First-principles data

Calculations on monoclinic AsLa₄PSb₂ (space group P2/m) with DFT (PBEsol) (remark: without LO-TO splitting) yield a highest Γ-point phonon frequency of 207 cm-1.